First-principles data

Calculations on a 6-atom Nb nanocluster on β-Si3N4(10-10) whose surface holds 4.5 NH2 and 4.5 NH per nm² (most stable 3D or vertical isomer) with r²SCAN+rVV10 yield a closest Nb···Nb contact within the cluster of 2.31 Å, a nearest-neighbor distance to a surface H atom of 2.22 Å, a Σq_Bader over the cluster atoms of 0.38 e, a sum of the Hirshfeld spin moments of the cluster atoms of 0.1 μB and an adhesion energy relative to the free cluster frozen in its supported geometry (positive = bound) of 4.52 eV. With HISS, we obtain for F on the O site adjacent to W on the In site in GaInO4Zn (space group P2/m) (ordered cations, In site: 6 O, ⟨d⟩ = 2.19 Å, O site: 1 Ga + 3 In, ⟨d⟩ = 2.15 Å, M = 1 μB (q = +3) and 2 μB (q = +2)) (remark: the pair isn't bound at some charges; such barriers missed their lab check, and real ones can be far lower) an electron capture barrier E_b (classical, CCD, initial charge state q = +3) of 0.00 eV, an electron capture barrier from Marcus theory (initial charge state +3) of 0.00 eV, a classical activation energy for hole capture at charge +2, from the CC diagram of 1.41 eV and a non-radiative hole-capture barrier by Marcus theory, starting from charge state +2 of 0.54 eV. With LDA, we obtain for monoclinic Hf0.5Zr0.5O2 (P21/c) missing 3.12% of its O atoms, with the resulting vacancies uncompensated (in-plane cell vectors of the polar phase's (111) plane scaled by +2% biaxial strain, own orientation of lowest energy, one special quasi-random Hf16Zr16O62 cell) (remark: not checked against measurements) an energy above the polar Pca2_1 film of -13.0 meV per formula unit. With HSE06 ΔSCF on r²SCAN+rVV10 geometries, we obtain for a C atom (in C5H5Mg; bonded to H, 2 C and Mg; one of 5 alike) of the adsorbed product of the step O-H* + MgCp2 → O-Mg(C5H5)* + CpH on hydroxyl-covered anatase TiO2(001) with a terminal OH density of 4.7 × 10¹⁴ cm⁻² (coverage 0.78 × 10¹⁴ cm⁻²) (remark: not checked against measurements; the real surface's full reconstruction is left out; the product may have lower forms) a ΔBE(C 1s) vs. C bonded to H, 2 C and Mg in MgCp2(g) of -1.27 eV.